Task: estimate the PBEsol result for the (11-20) facet of FeNi (space group P-6m2) (6.2-Å-thick slab).
Answer: E_surf 2.62 J/m²